DFT results

cubic ZrO₂ [Fm3̄m] was studied in PBE+rVV10L, where its electron band mass equals 0.81 m₀.
YTaO₄ [P4̄m2] was studied in DFT (LDA) (remark: doubtful), where its electron band mass equals 0.62 m₀.
Within DFT (PBEsol), ordered AlAs₀.₈₇₅Sb₀.₁₂₅ [Pm] (remark: doubtful) is found to have an electron band mass of 0.15 m₀.
CuInPI [I2₁2₁2₁] (+4.5% shear strain between [010] and [001]) was studied in revPBE (remark: doubtful: the differences between the cells may be largely numerical noise or rounding), where its electron band mass equals 0.07 m₀.
SrPbTi₂O₆ [P4/mmm] (-2% biaxial strain in the (001) plane) was studied in DFT (PBEsol) (remark: doubtful), where its electron band mass equals 0.60 m₀.
Within DFT (PBEsol), CsPbI₃ [I4/mcm] is found to have an electron band mass of 0.17 m₀.
Within DFT (PBEsol), SrTiN₂ [P4/nmm] (at 10 GPa) (remark: doubtful) is found to have an electron band mass of 0.18 m₀.
GeBi3SbS7 [P3m1] was studied in r2SCAN+rVV10, where its electron band mass equals 0.25 m₀.
Within DFT (LDA), a 2D slab of ordered W₀.₅Mo₀.₅O₃ is found to have an electron band mass of 0.55 m₀.
Within DFT (PBEsol), Rb₃Ge₃Br₂ClI₆ [Cm] (-0.75% biaxial strain in the (001) plane) is found to have an electron band mass of 0.12 m₀.
Within GLLB-SC, GeSi₂O₆ [C222] (-0.5% uniaxial strain along [001]) is found to have an electron band mass of 0.59 m₀.
Within DFT (PBE), Pb₂ScTaO₆ [Amm2] (remark: doubtful) is found to have an electron band mass of 0.36 m₀.
pyrophanite (MnTiO3) [R-3] (on the lattice of ZnTiO3) was studied in DFT (PBEsol), where its electron band mass equals 1.77 m₀.
Within PBEsol+D3, LiBiO₃ [R3̄c] is found to have an electron band mass of 0.43 m₀.
GeSi9 [I-4m2] (-1.6% uniaxial strain along [100]) was studied in DFT (PBE) (remark: doubtful), where its electron band mass equals 0.27 m₀.
In the lab, unstrained GaSe (hexagonal, P63/mmc) shows an electron mass of 0.5 m_e (in the basal plane). β-GaSe [P6₃/mmc] (-2.4% biaxial strain in the (0001) plane) was studied in PBEsol+D3(BJ), where its electron band mass equals 0.34 m₀.